3-hexyne adsorbed on bare W(110) (coverage 0.88 per nm², intact) was studied in r2SCAN+rVV10, where its shortest bond from adsorbate C to surface W equals 2.14 Å, its largest change in C-C bond length on adsorption equals 0.214 Å and its largest C-H bond length change, adsorbed minus free molecule equals 0.024 Å.